First-principles data

PBE run on hexagonal HfTaFe4 in P63mc, -0.75% (0001) biaxial strain finished: density of states N(E) averaged over approximately E_F ± 0.4 eV = 1.145 states/eV per atom, spin polarization around the Fermi energy = -11.77 %, largest on-site spin moment = 1.557 μB, average in-plane stress (tensile positive) = -2.079 GPa
PBEsol run on W3AlC2 in P63/mmc finished: density of states N(E) averaged over approximately E_F ± 0.4 eV = 0.648 states/eV per atom
rVV10 run on orthorhombic NiO in Cmce, lattice parameters set to SnO values finished: density of states N(E) averaged over approximately E_F ± 0.4 eV = 0.634 states/eV per atom, spin polarization around the Fermi energy = -65.35 %, largest on-site spin moment = 1.423 μB; vs experiment: unstrained NiO (Fm-3m): ordered moment 2 μB (for Ni, bulk)
PBEsol run on orthorhombic Nd2PtO4 in Cmmm, lattice parameters set to Nd2NiO4 values finished: density of states N(E) averaged over approximately E_F ± 0.4 eV = 1.538 states/eV per atom, largest on-site spin moment = 2.891 μB
PBE+D3(BJ) run on trigonal TaReS3Se in P3m1 finished: density of states N(E) averaged over approximately E_F ± 0.4 eV = 0.631 states/eV per atom, spin polarization around the Fermi energy = 4.80 %, largest on-site spin moment = 0.358 μB
PW91 run on tetragonal Co2Ni3Si10 in I4/mmm, under 6 GPa finished: density of states N(E) averaged over approximately E_F ± 0.4 eV = 0.165 states/eV per atom
WC run on ScTi4TaGa8 in C2/m finished: density of states N(E) averaged over approximately E_F ± 0.4 eV = 0.682 states/eV per atom
AM05 run on orthorhombic Ti4CoAl7 in Imm2, -4.5% (001) biaxial strain finished: density of states N(E) averaged over approximately E_F ± 0.4 eV = 0.546 states/eV per atom, energy relative to the unstrained structure = 53.10 meV atom⁻¹, average in-plane stress (tensile positive) = -13.94 GPa
PBEsol run on orthorhombic Ti2NbCo9 in Cmmm, [100] axis strained uniaxially by +2.4% finished: density of states N(E) averaged over approximately E_F ± 0.4 eV = 1.340 states/eV per atom, energy relative to the unstrained structure = 6.302 meV atom⁻¹, σ (uniaxial, tension positive) = 7.613 GPa
PBE+D3(BJ) run on trigonal TaW3S7Se in P3m1, +1.5% [1-100]/[0001] shear strain finished: density of states N(E) averaged over approximately E_F ± 0.4 eV = 0.176 states/eV per atom, energy relative to the unstrained structure = 0.229 meV atom⁻¹, σ_shear = 0.275 GPa
LDA run on orthorhombic CoNi4Si10 in Immm finished: density of states N(E) averaged over approximately E_F ± 0.4 eV = 0.224 states/eV per atom
rVV10 run on trigonal As3Ga3N4Sb2 in P3m1, under 1 GPa finished: density of states N(E) averaged over approximately E_F ± 0.4 eV = 0.352 states/eV per atom
r2SCAN run on monoclinic Ca4SbNbS8 in C2/m (remark: doubtful: the average over energy may be far from the value at the Fermi level itself, and can even change the other way) finished: density of states N(E) averaged over approximately E_F ± 0.4 eV = 0.182 states/eV per atom
PBEsol run on hexagonal NbSiC2 in P63mc finished: density of states N(E) averaged over approximately E_F ± 0.4 eV = 0.405 states/eV per atom
rev-vdW-DF2 run on orthorhombic ordered Sc1.5Al0.5BN3 in Amm2, lattice parameters set to Ga3AlB2N6 values (remark: doubtful) finished: density of states N(E) averaged over approximately E_F ± 0.4 eV = 0.125 states/eV per atom
PBEsol run on CuAl2-type CrSb2, ↑↓↑↓ spin stacking of (110) planes finished: density of states N(E) averaged over approximately E_F ± 0.4 eV = 0.686 states/eV per atom, largest on-site spin moment = 1.929 μB, E − E(FM start) = 2.13 meV per Cr atom; vs experiment: CrSb2 (marcasite/loellingite type, Pnnm): ordered moment 1.94 μB (for Cr, 4 K, neutron diffraction)
LDA run on trigonal Si2CGe in P3m1, +1% (0001) biaxial strain finished: density of states N(E) averaged over approximately E_F ± 0.4 eV = 0.220 states/eV per atom
PBEsol run on rhombohedral Mn3PtN in R-3m, +1% (10-10) biaxial strain finished: density of states N(E) averaged over approximately E_F ± 0.4 eV = 1.189 states/eV per atom, largest on-site spin moment = 2.284 μB, energy relative to the unstrained structure = 1.962 meV atom⁻¹, average in-plane stress (tensile positive) = 2.850 GPa
PBEsol run on orthorhombic TaW3O8 in Pmmm finished: density of states N(E) averaged over approximately E_F ± 0.4 eV = 0.376 states/eV per atom
r2SCAN+SOC run on trigonal Sn4C9Si3 in P3m1, (0001) biaxial strain, ε_∥ = +2.4%, ε_⊥ = 0 finished: density of states N(E) averaged over approximately E_F ± 0.4 eV = 0.147 states/eV per atom
PBE run on NbCr2RuCN in Pm, -1% biaxial strain in the (001) plane finished: density of states N(E) averaged over approximately E_F ± 0.4 eV = 0.694 states/eV per atom, energy relative to the unstrained structure = 3.191 meV atom⁻¹, average in-plane stress (tensile positive) = -4.464 GPa
RPBE run on monoclinic Hf3Zr2TiN6 in Cm finished: density of states N(E) averaged over approximately E_F ± 0.4 eV = 0.346 states/eV per atom
PBE+D3(BJ) run on monoclinic ordered HfSSe0.5Te0.5 in Pm (remark: doubtful: the average over energy may be far from the value at the Fermi level itself, and can even change the other way) finished: density of states N(E) averaged over approximately E_F ± 0.4 eV = 0.324 states/eV per atom
r2SCAN run on trigonal Nb4CN3 in P3m1 finished: density of states N(E) averaged over approximately E_F ± 0.4 eV = 0.396 states/eV per atom
PBE run on orthorhombic TiVO4 in Pmn21 finished: density of states N(E) averaged over approximately E_F ± 0.4 eV = 0.334 states/eV per atom, spin polarization around the Fermi energy = 94.35 %, largest on-site spin moment = 0.969 μB
LDA run on rhombohedral Sb16Te3 in R-3m, +3% (0001) biaxial strain finished: density of states N(E) averaged over approximately E_F ± 0.4 eV = 0.249 states/eV per atom
PBE run on MnPt3 in P4/mmm, on the lattice of MnZn3 finished: density of states N(E) averaged over approximately E_F ± 0.4 eV = 0.879 states/eV per atom, largest on-site spin moment = 3.580 μB; vs experiment: unstrained MnPt3 (phase not stated): ordered moment 3.6 μB (for Mn, 77 K, atomically ordered)
LDA run on trigonal Ga2NSb in P3m1, lattice parameters set to Ga2NAs values finished: density of states N(E) averaged over approximately E_F ± 0.4 eV = 0.245 states/eV per atom
PBEsol run on monoclinic ordered CoGe0.125Si0.875 in Pm finished: density of states N(E) averaged over approximately E_F ± 0.4 eV = 0.601 states/eV per atom, largest on-site spin moment = 0.000 μB
LDA run on trigonal TiMo3Se4Te4 in P3m1 finished: density of states N(E) averaged over approximately E_F ± 0.4 eV = 0.331 states/eV per atom
r2SCAN run on monoclinic ordered Ba0.5Sr0.5Sn0.75Si1.25 in Cm finished: density of states N(E) averaged over approximately E_F ± 0.4 eV = 0.163 states/eV per atom
PBEsol run on monoclinic Ir2WTiO8 in Pm finished: density of states N(E) averaged over approximately E_F ± 0.4 eV = 0.404 states/eV per atom